Compound & Space group & Case & Method & Remark & ΔEf [eV] \\
\hline
Si (silicon) & R-3m & neutral O interstitial defect, referenced to the elemental phases, 32 atoms per supercell, biaxial ε∥ = -2% in (111) & PW91 & doubtful: it includes the strain energy of another functional's geometry & -2.27 \\
Ge₁₁Si₄C & Pm & neutral Si vacancy (site 1 of 4), 32-atom supercell, referenced to the pure elements & PBEsol & doubtful: it includes the strain energy of another functional's geometry & 1.94 \\
kieserite-type MgH2SeO5 & C2/c & neutral Mg-on-Se antisite, 36-atom cell, from the pure elements & vdW-DF-C09 & doubtful: it includes the strain energy of another functional's geometry & 2.43 \\
fcc copper & - & neutral O interstitial defect, 27-atom supercell, referenced to the pure elements & SevenNet-0 (machine-learned potential) & - & 0.28 \\
Li2SrNb2O7 & Cmcm & neutral O vacancy (site 2 of 4), 24-atom cell, from the pure elements & MACE-MPA-0 (machine-learned potential) & - & 5.09 \\
KPt2S3 & R-3m & neutral Pt interstitial, 24-atom cell, from the pure elements & revTPSS & doubtful: it includes the strain energy of another functional's geometry & 1.47 \\
SiGe2N4 & I-42d & neutral Si vacancy, 28-atom cell, from the pure elements & r2SCAN+D3(BJ) & doubtful: it includes the strain energy of another functional's geometry & 10.63 \\
ZnCdIn4O8 & F-43m & neutral In vacancy, 28-atom cell, from the pure elements & PBEsol & doubtful & 8.50 \\
ordered Cd₀.₄Zn₀.₆S₀.₈Se₀.₂ & R3m & neutral Se self-interstitial, 40-atom supercell, referenced to the pure elements & SevenNet-l3i5 (machine-learned potential) & - & 1.61 \\
SnGeO4 & P2/c & neutral H interstitial, 24-atom cell, from the pure elements & r²SCAN & - & 1.90 \\
Ca4PBiO & I4mm & neutral P vacancy, 35-atom cell, from the pure elements & PBE & - & 4.01 \\
CrTaO₄ (chromium tantalate) & Cmmm & neutral Cr-on-Ta antisite defect, in-plane biaxial strain of -3%, (001)-oriented ({001} in the tetragonal setting), supercell size 24 atoms, elemental reference states & PBE & - & 2.83 \\
ordered Mo₀.₇₅W₀.₂₅S₂ & Imm2 & neutral S vacancy (site 2 of 4), 24-atom supercell, referenced to the pure elements & rVV10 & - & 3.09 \\
HfTi₂Si₃C₆ & P31m & neutral Ti vacancy, 36-atom supercell, referenced to the pure elements & r2SCAN+rVV10 & doubtful: it includes the strain energy of another functional's geometry & 7.95 \\
B₂SbAs & R3m & neutral B vacancy (next to 3 As and 1 Sb), 32-atom supercell, referenced to the pure elements & LDA & doubtful: it includes the strain energy of another functional's geometry & 1.42 \\
ordered Ge₀.₄Si₀.₆ & Cm & neutral Ge vacancy (next to 4 Si), 30-site supercell, μ_Si at the Si-rich limit & PET-OMat-S (machine-learned potential) & - & 3.58 \\
ordered Cd₀.₇₅Hg₀.₂₅Se₀.₅Te₀.₅ & P3m1 & neutral Te vacancy (next to 1 Cd and 3 Hg), 32-atom supercell, referenced to the pure elements & PBEsol & - & 1.84 \\
ordered PbHf₀.₅Ti₀.₅O₃ & Pmm2 & neutral Hf-on-Ti antisite defect, 40-atom supercell, referenced to the pure elements & PBE & doubtful: it includes the strain energy of another functional's geometry & -1.04 \\
RbAu₄In₂ intermetallic & I4/mcm & neutral In vacancy, 28-atom supercell, referenced to the pure elements & r²SCAN & - & 1.52 \\
C & Fd-3m & neutral C interstitial, 32-atom cell, from the pure elements & PET-OMat-S (machine-learned potential) & - & 9.85 \\
TaW₃N₄ (tantalum tungsten nitride) & C2 & neutral N vacancy (next to 1 Ta and 5 W), 24-atom supercell, referenced to the pure elements & LAK & doubtful: it includes the strain energy of another functional's geometry & 0.18 \\
GaSiGe₂ & P1 & neutral Ge self-interstitial, 32-atom supercell, referenced to the pure elements & optB86b-vdW & doubtful: it includes the strain energy of another functional's geometry & 1.63 \\
SrAg₂ intermetallic & Imma & neutral Sr vacancy, 24-site supercell, μ_Sr at the Sr-rich limit & PET-MAD-S 1.6 (machine-learned potential) & - & 2.41 \\
InAl2P3 & Imm2 & neutral Al vacancy, 30-atom cell, from the pure elements & MACE-MPA-0+D3(BJ) (machine-learned potential) & - & 3.83 \\
Al4SiO8 & C2/m & neutral O vacancy (next to 3 Al), 26-atom cell, from the pure elements & PBEsol & - & 6.29 \\
In₆P₅As & C222 & neutral In vacancy (next to 4 P), 24-atom supercell, referenced to the pure elements & PET-OMat-S (machine-learned potential) & - & 4.01 \\
ordered InP₀.₅As₀.₅ & Pm & neutral P-on-In antisite defect (site 6 of 6), 24-atom supercell, referenced to the pure elements & MS2 & doubtful: it includes the strain energy of another functional's geometry & 2.21 \\
CaFe₂PAs & I4mm & neutral P-on-As antisite defect, 25-atom supercell, referenced to the pure elements & r²SCAN & doubtful: it includes the strain energy of another functional's geometry & -0.86 \\
ordered Ga₀.₈Al₀.₂As₀.₄Sb₀.₆ & R3m & neutral Sb vacancy (next to 1 Al and 3 Ga), 30-atom supercell, referenced to the pure elements & PET-OMat-S (machine-learned potential) & - & 2.57 \\
ZrWN₂ (zirconium tungsten nitride) & P-6m2 & neutral W vacancy, 32-atom supercell, referenced to the pure elements & PET-OMat-S (machine-learned potential) & - & -1.28 \\
Cd2MgZnS3Te & Pm & neutral S interstitial, 32-atom cell, from the pure elements & PBEsol & - & 1.20 \\
InGaZnO₄ (IGZO) & R3m & neutral Ga vacancy, 28-atom supercell, referenced to the pure elements & PBEsol & - & 8.60 \\